{"compound": "strontium lanthanum boride SrLaB12", "space_group": "Fm-3m, cubic", "method": "DFT-r2SCAN", "bulk modulus [GPa]": 168}
{"compound": "Mo2AlSi", "space_group": "P4mm", "method": "DFT-r2SCAN", "bulk modulus [GPa]": 207}
{"compound": "CaLaRh2Ga4 intermetallic", "space_group": "Amm2, orthorhombic", "method": "DFT-r2SCAN", "bulk modulus [GPa]": 75}
{"compound": "C14H8Cl2O2", "space_group": "P2/c, monoclinic", "method": "r2SCAN+rVV10", "bulk modulus [GPa]": 13}
{"compound": "Mn3Pt", "space_group": "P-4m2", "method": "DFT-r2SCAN", "bulk modulus [GPa]": 122, "measured": "Mn3Pt (Pm-3m): bulk modulus = 111 GPa"}
{"compound": "Be2Sn2As3P", "space_group": "C2, monoclinic", "method": "DFT-r2SCAN", "bulk modulus [GPa]": 70}
{"compound": "Ag2InSe2S", "space_group": "Cc", "method": "r2SCAN+rVV10", "bulk modulus [GPa]": 58}
{"compound": "PtSi (platinum silicide)", "space_group": "P6_3/mmc, hexagonal", "method": "DFT-r2SCAN", "bulk modulus [GPa]": 198}
{"compound": "CaCuAl3 intermetallic", "space_group": "I4mm, tetragonal", "method": "DFT-r2SCAN", "bulk modulus [GPa]": 74}
{"compound": "ZrAuGa intermetallic", "space_group": "P6_3mc, hexagonal", "method": "DFT-r2SCAN", "bulk modulus [GPa]": 131}
{"compound": "La2CoHfO6", "space_group": "P21/c", "method": "r2SCAN+U", "bulk modulus [GPa]": 159}
{"compound": "Zn2GaAl4", "space_group": "R-3m", "method": "DFT-r2SCAN", "bulk modulus [GPa]": 86}
{"compound": "NdAu2Al2 intermetallic", "space_group": "P4/nmm, tetragonal", "method": "DFT-r2SCAN", "bulk modulus [GPa]": 109}
{"compound": "yttrium silicide Y2Si3", "space_group": "Imm2, orthorhombic", "method": "DFT-r2SCAN", "bulk modulus [GPa]": 82}
{"compound": "yttrium scandium sulfide Y2Sc3S6", "space_group": "C2/m, monoclinic", "method": "DFT-r2SCAN", "bulk modulus [GPa]": 83}
{"compound": "CoAl3 intermetallic", "space_group": "C2/m, monoclinic", "method": "DFT-r2SCAN", "bulk modulus [GPa]": 131}
{"compound": "CsCl-type MgRh", "space_group": "Pm-3m", "method": "DFT-r2SCAN", "bulk modulus [GPa]": 129}
{"compound": "yttrium silver scandium telluride Y2Ag3ScTe6", "space_group": "C2/m, monoclinic", "method": "r2SCAN+rVV10", "bulk modulus [GPa]": 51}
{"compound": "Ba2MnS3", "space_group": "Pnma", "method": "r2SCAN+rVV10", "bulk modulus [GPa]": 48}
{"compound": "rubidium calcium zinc fluoride Rb3CaZn2F9", "space_group": "P-3m1, trigonal", "method": "DFT-r2SCAN", "bulk modulus [GPa]": 72}
{"compound": "TiRhAu intermetallic", "space_group": "Imm2, orthorhombic", "method": "DFT-r2SCAN", "bulk modulus [GPa]": 182}
{"compound": "PdAg4Zn5 intermetallic", "space_group": "P4/mmm, tetragonal", "method": "DFT-r2SCAN", "bulk modulus [GPa]": 115}
{"compound": "Sc7Zr intermetallic", "space_group": "Pmm2, orthorhombic", "method": "DFT-r2SCAN", "bulk modulus [GPa]": 61}
{"compound": "Ti3MnRh2 intermetallic", "space_group": "P4/mmm, tetragonal", "method": "DFT-r2SCAN", "bulk modulus [GPa]": 204}
{"compound": "calcium indium silicide Ca2InSi2", "space_group": "Cmmm, orthorhombic", "method": "DFT-r2SCAN", "bulk modulus [GPa]": 49}
{"compound": "ordered Zr0.75Ti0.25Fe2", "space_group": "R3m, rhombohedral", "method": "DFT-r2SCAN", "bulk modulus [GPa]": 138}
{"compound": "ordered AlSb0.125As0.875", "space_group": "F-43m, cubic", "method": "DFT-r2SCAN", "bulk modulus [GPa]": 72}
{"compound": "PtCu2Zn5", "space_group": "I4/mmm", "method": "DFT-r2SCAN", "bulk modulus [GPa]": 141}
{"compound": "lanthanum chromium germanide LaCrGe3", "space_group": "P6_3/mmc, hexagonal", "method": "DFT-r2SCAN", "bulk modulus [GPa]": 78}
{"compound": "Hf3FeRh2", "space_group": "P4/mmm", "method": "DFT-r2SCAN", "bulk modulus [GPa]": 173}
{"compound": "yttrium silver bismuth sulfide Y2Ag3BiS6", "space_group": "C2/m, monoclinic", "method": "DFT-r2SCAN", "bulk modulus [GPa]": 68}
{"compound": "La3Pt intermetallic", "space_group": "Pnma, orthorhombic", "method": "DFT-r2SCAN", "bulk modulus [GPa]": 39}